DFT results

Compound; Case; Theory; Remark; Minimum Cu–Cu bond length [Å]; Longest Cu-Cu bond distance [Å]; Distance from Cu to the nearest C atom of the adsorbate [Å]; Longest surface–adsorbate Cu–C bond [Å]
clean Cu(111); "surface Cu atom (bonded to 9 Cu, and to 2 C of the adsorbate; 0.1 Å below the adsorbate-free surface's top heavy atom) beside the adsorbed product of the step C5H5* → C5H4* + H* (earlier: Cp is adsorbed alone), coverage 1.14 × 10¹⁴ cm⁻²"; r2SCAN+rVV10; the product may have lower forms; 2.43; 2.64; 2.09; 2.18